Simulation summary

Within r²SCAN+rVV10, a ScTaO4(110)/Dy2O3(110) junction is found to have an interfacial work of separation of 2.76 J/m², a closest atomic contact across the interface of 1.97 angstrom and an interface dipole Δ of 2.07 eV.
Within r²SCAN+rVV10, a ThN(100)/La2Zr2O7(110) junction (remark: this method failed a lab check: work of separation) is found to have an interfacial work of separation of 1.53 J/m².
Pmc21 ScAlN2(110) [wurtzite (10-10)] on Ia-3 AgSbF6(110) was studied in r²SCAN+rVV10, where its interfacial work of separation equals 1.23 J/m², its closest atomic contact across the interface equals 1.89 angstrom and its interface dipole Δ equals -2.44 eV.
Within r²SCAN, CuAl on InGaAs2(001) is found to have a γ_int of 0.83 J/m².
Within r²SCAN+rVV10, 1L-HfSe2/Ti3C2Cl2 is found to have an unrelaxed work of adhesion of 0.243 J/m², an out-of-plane spacing between the 2D layer and the electrode of 3.39 angstrom, a contact work function of 4.527 eV and a vacuum level change (sheet-covered minus bare surface) of 0.475 eV.
the AuIn2/AlGaN2(0001) metal-semiconductor junction was studied in r²SCAN with HSE06 band edges (remark: this method failed its lab check), where its electron injection barrier equals 1.18 eV and its hole injection barrier equals 3.01 eV.
the AlP(110)/CuBr(110) heterojunction was studied in r²SCAN+rVV10 (remark: not checked against measurements), where its VBM of the film relative to the substrate equals -0.88 eV and its CBM of the film relative to the substrate equals 0.14 eV.
Within r²SCAN+rVV10, a PbZrO3(001) (distorted by relaxation)/TiC(100) junction (remark: this method missed its lab check) is found to have a film-normal component of the film material's bulk static dielectric tensor of 89.1 and a bulk high-frequency dielectric constant of the film material along the film normal of 5.72.
Within r²SCAN with hybrid band edges, Al0.8Y0.2O1.29N0.14 deposited on 4H-SiC (remark: a learned potential made the glass; this method failed a lab check: barrier for electrons) is found to have a conduction-edge offset (insulator relative to the semiconductor) of 0.935 eV.
Within r²SCAN+rVV10 with HSE06 band edges, the Y2Si2O7(010)/AgInO2(01-12) heterojunction is found to have a VBM of the film relative to the substrate of -0.92 eV and a CBM of the film relative to the substrate of 4.08 eV.
Mg2La on N-terminated diamond(110) was studied in r²SCAN with HSE06 band edges (remark: this method failed its lab check), where its electron injection barrier equals 2.33 eV and its hole injection barrier equals 2.96 eV.
Within r²SCAN+rVV10, a Ni3P(110)/ScAl3(100) junction is found to have an interfacial work of separation of 2.99 J/m², a closest atomic contact across the interface of 2.28 angstrom and a ΔΦ (film relative to the substrate) of 0.45 eV.
1L-MoTe2/Ru(0001) was studied in r²SCAN+rVV10 with HSE06 band edges (remark: this method failed a lab check: a barrier's change between two contacts, against spectra), where its electron injection barrier equals 0.736 eV and its hole injection barrier equals 0.639 eV.
Within r²SCAN, In in place of Si at the interface of ZrSi2(010) on Si(001) (1.69×10¹⁴ per cm²) (remark: an idealized interface; this method failed its lab check) is found to have an n-type SBH of 0.30 eV and a p-type Schottky barrier height of 0.48 eV.
Within r²SCAN with HSE06 band edges, a Ti3Ni gate on HfO2 (remark: a learned potential made the glass; doubtful) is found to have a hole injection barrier of 4.309 eV.
Within r²SCAN, MgB2 on GaN(0001) is found to have a γ_int of -0.56 J/m².
I4/mcm W5Si3(101) on P63/mmc Ti2AlC(0001) was studied in r²SCAN+rVV10, where its interfacial work of separation equals 4.63 J/m², its closest atomic contact across the interface equals 2.47 angstrom and its ΔΦ (film relative to the substrate) equals 0.00 eV.
the cubic GaN(110)/Mg2Ge(110) heterojunction was studied in r²SCAN+rVV10 with HSE06 band edges, where its VBM of the film relative to the substrate equals -2.56 eV and its CBM of the film relative to the substrate equals 0.02 eV.
Within dielectric-dependent PBE0, Ta0.9Be0.1O2.35 deposited on GaN (remark: a learned potential made the glass) is found to have a calculated Eg,ins of 5.465 eV.
Al0.6Sc0.4O0.91N0.39 deposited on 1L-WSe2 was studied in dielectric-dependent PBE0 (remark: a learned potential made the glass; this method failed its lab check), where its calculated Eg,ins equals 4.842 eV.
a film of TbMg(100) on triclinic HfZrO4(001) [baddeleyite (001)] was studied in r²SCAN+rVV10 with HSE06 band edges (remark: this method failed a lab check: a barrier's change between two metals on one substrate; 4f levels left out), where its electron injection barrier equals 0.84 eV and its hole injection barrier equals 4.53 eV.
Within r²SCAN+rVV10, P63/mmc Ta3AlC2(0001) on R-3 MgTiO3(01-12) (remark: this method failed a lab check: work of separation) is found to have an interfacial work of separation of 2.39 J/m².
Within a dielectric-dependent hybrid+SOC, β-Al0.75Ga1.25O3/β-Al1.5In0.25Ga0.25O3 on β-Ga2O3(010) (remark: this method failed a lab check: barrier for holes) is found to have a VBM of the first layer relative to the second layer of 0.197 eV.
TiCu2Al on InGaP2(110) was studied in r²SCAN with HSE06 band edges (remark: this method failed its lab check), where its electron injection barrier equals 0.73 eV and its hole injection barrier equals 1.01 eV.